BaRh$_2$GeAs [I4mm, tetragonal] (+1.5% (001) biaxial strain) was studied in HSE06, where its lowest optical-branch frequency at the BZ center (negative for an imaginary mode) equals 78.73 1/cm.
L12 Mn$_3$Ge (+2% (001) biaxial strain) was studied in GGA-PBEsol, where its lowest optical-branch frequency at the BZ center (negative for an imaginary mode) equals 185.3 1/cm.
Within MACE-MPA-0 (machine-learned potential), ZnTeO$_4$ [P2/c, monoclinic] (+2.4% (010) biaxial strain) is found to have a lowest optical-branch frequency at the BZ center (negative for an imaginary mode) of 88.24 1/cm.
Within PET-OMat-S (machine-learned potential), Sr2YScPt4Zn2 [C222] is found to have a lowest optical-branch frequency at the BZ center (negative for an imaginary mode) of 46.25 1/cm.
Within r²SCAN, rhombohedral CsGeCl$_3$ is found to have a lowest optical-branch frequency at the BZ center (negative for an imaginary mode) of 38.38 1/cm.
Within GGA-PBEsol, Si4GeSn3 [R3m] (+2% biaxial strain in the (0001) plane) is found to have a lowest optical-branch frequency at the BZ center (negative for an imaginary mode) of 34.87 1/cm.
Within PET-OMat-S+D3(BJ) (machine-learned potential), SO$_2$ [P2$_1$2$_1$2$_1$, orthorhombic] (P = 2 GPa) is found to have a lowest optical-branch frequency at the BZ center (negative for an imaginary mode) of 63.97 1/cm.
NbTiMo$_4$ [Cmm2, orthorhombic] was studied in r²SCAN, where its lowest optical-branch frequency at the BZ center (negative for an imaginary mode) equals 69.22 1/cm.
Within GGA-PBEsol, PdMnO$_2$ [R$\bar{3}$m, rhombohedral] (remark: doubtful) is found to have a lowest optical-branch frequency at the BZ center (negative for an imaginary mode) of 144.2 1/cm.
InGa$_2$B$_2$P$_5$ [R3m, rhombohedral] (P = 1.5 GPa) was studied in SevenNet-0 (machine-learned potential), where its lowest optical-branch frequency at the BZ center (negative for an imaginary mode) equals 28.72 1/cm.
Ta$_2$Ag [P4/nmm, tetragonal] was studied in EAM (force field) (remark: doubtful: it relaxed to a cell whose proportions differ from the given one's by over 8%), where its lowest optical-branch frequency at the BZ center (negative for an imaginary mode) equals 68.74 1/cm.
Within HSE06, Pt$_3$CuAl$_2$ [P3m1, trigonal] (+3.6% (0001) biaxial strain) is found to have a lowest optical-branch frequency at the BZ center (negative for an imaginary mode) of 36.53 1/cm.
Within PET-MAD-S 1.6 (machine-learned potential), Ca3S2Se [P-3m1] is found to have a lowest optical-branch frequency at the BZ center (negative for an imaginary mode) of 109.3 1/cm, an isotropic average of the lattice thermal conductivity tensor at 300 K of 8.528 W/m-K, a lattice thermal conductivity perpendicular to the c axis at 300 K of 9.074 W/m-K, a c-axis lattice thermal conductivity at 300 K of 7.434 W/m-K and an average lattice thermal conductivity of the isotopically pure crystal at 300 K of 8.945 W/m-K.
Within LDA, wurtzite CdTe ([0001] axis strained uniaxially by +0.5%) is found to have a lowest optical-branch frequency at the BZ center (negative for an imaginary mode) of 27.14 1/cm.
YCuPdIn [F-43m] was studied in r²SCAN, where its lowest optical-branch frequency at the BZ center (negative for an imaginary mode) equals 75.53 1/cm.
Within r²SCAN, NaLiIn$_2$Te$_4$ [I$\bar{4}$, tetragonal] (+3% shear deformation between [001] and [100]) is found to have a lowest optical-branch frequency at the BZ center (negative for an imaginary mode) of 38.08 1/cm, an average ε$_∞$ of 5.981 and a long-wavelength refractive index n$_∞$ averaged over polarisation directions of 2.446.
Within r²SCAN, Ba$_2$Sr$_3$Pd [Immm, orthorhombic] is found to have a lowest optical-branch frequency at the BZ center (negative for an imaginary mode) of 29.72 1/cm.
Within GGA-PBEsol, Ca2AlAsO6 [Fm-3m] is found to have a lowest optical-branch frequency at the BZ center (negative for an imaginary mode) of -193.3 1/cm, an average ε$_∞$ of 3.979, a long-wavelength refractive index n$_∞$ averaged over polarisation directions of 1.995 and a Δn (n$_e$ − n$_o$) of 0.000.
Within WC, W2N [P63/mmc] is found to have a lowest optical-branch frequency at the BZ center (negative for an imaginary mode) of 45.88 1/cm.
InB$_3$PSb$_3$ [Pmm2, orthorhombic] was studied in r²SCAN, where its lowest optical-branch frequency at the BZ center (negative for an imaginary mode) equals 24.37 1/cm.
Within GGA-PBEsol, Mg$_3$ZnO$_4$ [Pm$\bar{3}$m, cubic] (P = 15 GPa) is found to have a lowest optical-branch frequency at the BZ center (negative for an imaginary mode) of 194.2 1/cm, an isotropic average of the lattice thermal conductivity tensor at 300 K of 44.46 W/m-K and an average lattice thermal conductivity of the isotopically pure crystal at 300 K of 47.76 W/m-K.
Within GGA-PBEsol, LaYV$_2$O$_8$ [I$\bar{4}$m2, tetragonal] (P = 6 GPa) is found to have a lowest optical-branch frequency at the BZ center (negative for an imaginary mode) of -38.49 1/cm, an average ε$_∞$ of 4.391, a long-wavelength refractive index n$_∞$ averaged over polarisation directions of 2.095 and a Δn (n$_e$ − n$_o$) of 0.204.
Within PET-MAD-S 1.6+D3(BJ) (machine-learned potential), Ga$_3$P$_2$Sb [P$\bar{4}$m2, tetragonal] is found to have a lowest optical-branch frequency at the BZ center (negative for an imaginary mode) of 48.18 1/cm.
Within HSE06, Ti$_6$HfAl [P$\bar{6}$m2, hexagonal] is found to have a lowest optical-branch frequency at the BZ center (negative for an imaginary mode) of -83.90 1/cm.
Within Stillinger-Weber (force field), Hg$_4$Se$_3$Te [R3m, rhombohedral] ((11$\bar{2}$0) biaxial strain, ε$_∥$ = +2.4%, ε$_⊥$ = 0) is found to have a lowest optical-branch frequency at the BZ center (negative for an imaginary mode) of 28.78 1/cm.
C40 VSi$_2$ (+2.25% shear deformation between [11$\bar{2}$0] and [1$\bar{1}$00]) was studied in SevenNet-l3i5 (machine-learned potential), where its lowest optical-branch frequency at the BZ center (negative for an imaginary mode) equals 121.9 1/cm.
Li$_3$NbO$_4$ [I4/mmm, tetragonal] (P = 6 GPa) was studied in GGA-PBEsol, where its lowest optical-branch frequency at the BZ center (negative for an imaginary mode) equals 17.48 1/cm.
Within PET-OMat-S (machine-learned potential), SrPdAl$_3$ [I4mm, tetragonal] is found to have a lowest optical-branch frequency at the BZ center (negative for an imaginary mode) of 102.0 1/cm.
Within r²SCAN, Sn2Si3C4Ge [R3m] is found to have a lowest optical-branch frequency at the BZ center (negative for an imaginary mode) of 68.75 1/cm.
Within GGA-PBEsol, Cs$_2$ScGaTe$_4$ [C2, monoclinic] is found to have a lowest optical-branch frequency at the BZ center (negative for an imaginary mode) of 27.44 1/cm, an average ε$_∞$ of 5.451 and a long-wavelength refractive index n$_∞$ averaged over polarisation directions of 2.335.
wurtzite CdSe was studied in PET-MAD-S 1.6 (machine-learned potential), where its lowest optical-branch frequency at the BZ center (negative for an imaginary mode) equals 40.63 1/cm.
antiperovskite Ti$_3$AlC was studied in WC, where its lowest optical-branch frequency at the BZ center (negative for an imaginary mode) equals 231.9 1/cm.